Calculated properties

Compound	Case	Functional	Remark	Result
uncovered (0001) face of ruthenium	C atom (bonded to 4 C) of intact adsorbed tBuCOOH, coverage 0.99 per nm²	r2SCAN ΔSCF on r2SCAN+rVV10 geometries	its lab check passed, but had no case like this; the hole is probably overscreened in this small cell; a charge-transfer final state, so the main line may lie higher	core-level C 1s binding energy (from the Fermi level, calibrated to one measured line) 285.85 eV
AlN(10-10) (clean surface)	C atom (bonded to H and 2 C; one of 3 alike) of intact adsorbed RuCp2, coverage 1.08 per nm²	HSE06 ΔSCF on r2SCAN+rVV10 geometries	its lab check passed, but had no case like this; partly dissociated, with a bond stretched by over 18%	core-level C 1s binding energy (from the vacuum level of the adsorbate-free surface, calibrated to one measured line) 289.69 eV
gaseous tris(cyclopentadienyl)scandium (ScCp3)	C atom (bonded to H, 2 C and Sc; one of 15 alike), isolated molecule	r2SCAN ΔSCF on r2SCAN+rVV10 geometries	its lab check passed, but lacked some of these elements	core-level C 1s binding energy (from the vacuum level, calibrated to one measured line) 289.58 eV; core-level C 1s binding-energy shift (relative to C bonded to 4 H in gaseous CH4) -1.26 eV; initial-state part of the C 1s shift (relative to C bonded to 4 H in gaseous CH4) 0.49 eV; final-state (screening) part of the C 1s shift (relative to C bonded to 4 H in gaseous CH4) -1.75 eV
bare CoSi2(111), ending in a Si-Co-Si trilayer	C atom (in CH3Cl2Si; bonded to 3 H and Si) of reacted SiMeCl3 (split into CH3Cl2Si (on Co and Si) and Cl (on Co and Si)), coverage 0.91 per nm²	RPBE ΔSCF on r2SCAN+rVV10 geometries	its lab check passed, but had no case like this; other products may be lower	core-level C 1s binding energy (from the Fermi level, calibrated to one measured line) 283.88 eV
dehydrated amorphous SiO$_{2}$ with strained, exposed Si sites and 1.4 free OH/nm²	C atom (in C4F6; bonded to 2 F and C) of reacted hexafluorobutadiene (inserted into a surface Si-O bond), coverage 0.69 per nm²	PBEsol ΔSCF on r2SCAN+rVV10 geometries	its lab check passed, but had no case like this; one small patch, and a learned potential made the glass; the surface is metastable, as it has a lower form; other products may be lower	core-level C 1s binding energy (from the vacuum level of the adsorbate-free surface, calibrated to one measured line) 295.31 eV
NH$_{2}$/NH-terminated a-Si$_{3}$N$_{4}$ (4.3 NH$_{2}$ nm⁻², 4.3 NH nm⁻²)	C atom (in C4F5; bonded to 2 C and F; C-C 1.35 to 1.43 Å, C-F 1.36 Å) of reacted hexafluorobutadiene (split into C4F5 (on N) and F (on Si)), coverage 0.86 per nm²	HSE06 ΔSCF on r2SCAN+rVV10 geometries	its lab check passed, but had no case like this; one small patch, and a learned potential made the glass; the surface is metastable, as it has a lower form; other products may be lower	core-level C 1s binding energy (from the vacuum level of the adsorbate-free surface, calibrated to one measured line) 290.64 eV
uncovered (111) face of copper	C atom (bonded to 2 O and C) of intact adsorbed CF3COOH, coverage 1.14 per nm²	PBEsol ΔSCF on r2SCAN+rVV10 geometries	its lab check passed, but had no case like this	core-level C 1s binding energy (from the Fermi level, calibrated to one measured line) 287.70 eV
bare amorphous InGaZnO4	C atom (bonded to 2 H, C and S) of intact adsorbed EtSH, coverage 0.86 per nm²	r2SCAN ΔSCF on r2SCAN+rVV10 geometries	its lab check passed, but had no case like this; one small patch, and a learned potential made the glass; at best metastable, as a reacted form is lower	core-level C 1s binding energy (from the vacuum level of the adsorbate-free surface, calibrated to one measured line) 291.33 eV
uncovered (0001) face of cobalt	C atom (in C4H9S; bonded to 2 H and 2 C; one of 2 alike) of reacted BuSH (split into C4H9S (on Co) and H (on Co)), coverage 1.19 per nm²	RPBE ΔSCF on r2SCAN+rVV10 geometries	its lab check passed, but had no case like this; other products may be lower; the hole is probably overscreened in this small cell	core-level C 1s binding energy (from the Fermi level, calibrated to one measured line) 284.67 eV
gaseous diethoxy(methyl)silane (SiHMe(OEt)2)	C atom (bonded to 2 H, O and C; one of 2 alike), isolated molecule	r2SCAN ΔSCF on r2SCAN+rVV10 geometries	-	core-level C 1s binding energy (from the vacuum level, calibrated to one measured line) 292.15 eV; core-level C 1s binding-energy shift (relative to C bonded to 4 H in gaseous CH4) 1.31 eV; initial-state part of the C 1s shift (relative to C bonded to 4 H in gaseous CH4) 1.99 eV; final-state (screening) part of the C 1s shift (relative to C bonded to 4 H in gaseous CH4) -0.68 eV
uncovered (111) face of rhodium	C atom (bonded to O and S) of intact adsorbed COS, coverage 1.01 per nm²	RPBE ΔSCF on r2SCAN+rVV10 geometries	its lab check passed, but had no case like this; at best metastable, as a reacted form is lower	core-level C 1s binding energy (from the Fermi level, calibrated to one measured line) 286.43 eV
uncovered (110) face of tungsten	C atom (bonded to H, 2 C and Hf; one of 5 alike) of intact adsorbed HfCp(NMe2)3, coverage 0.88 per nm²	RPBE ΔSCF on r2SCAN+rVV10 geometries	its lab check passed, but had no case like this; the hole is probably overscreened in this small cell; a charge-transfer final state, so the main line may lie higher	core-level C 1s binding energy (from the Fermi level, calibrated to one measured line) 285.13 eV
hydroxylated m-HfO$_{2}$(-111) with terminal and bridging OH coverages of 2.3 and 2.3 nm⁻²	C atom (bonded to 2 O, and to O and Hf of the surface) of intact adsorbed CO2, coverage 0.76 per nm²	HSE06 ΔSCF on r2SCAN+rVV10 geometries	its lab check passed, but had no case like this; at best metastable, as a reacted form is lower; less sure, as electrons probably drifted into a level that the hole pulls down	core-level C 1s binding energy (from the vacuum level of the adsorbate-free surface, calibrated to one measured line) 295.11 eV
bare α-Al2O3(0001)	C atom (in C2H5; bonded to 2 H and C, and to Al of the surface) of reacted GaEt3 (split into C4H10Ga (on Al and O) and C2H5 (on Al)), coverage 0.73 per nm²	PBEsol ΔSCF on r2SCAN+rVV10 geometries	its lab check passed, but had no case like this; other products may be lower	core-level C 1s binding energy (from the vacuum level of the adsorbate-free surface, calibrated to one measured line) 288.22 eV
Si(100)-(2×1):Cl with Cl–Si–Si–Cl dimers	C atom (in C3H6O2; bonded to 2 O and C, and to Si of the surface) of reacted EtCOOH (inserted into a surface Si-Si bond), coverage 0.85 per nm²	r2SCAN ΔSCF on r2SCAN+rVV10 geometries	other products may be lower	core-level C 1s binding energy (from the vacuum level of the adsorbate-free surface, calibrated to one measured line) 292.42 eV
GaN(10-10) (clean surface)	C atom (in C5H7O2; bonded to H and 2 C) of reacted acetylacetone (enol) (split into C5H7O2 (on Ga) and H (on N)), coverage 1.01 per nm²	PBEsol ΔSCF on r2SCAN+rVV10 geometries	its lab check passed, but had no case like this; other products may be lower	core-level C 1s binding energy (from the vacuum level of the adsorbate-free surface, calibrated to one measured line) 289.29 eV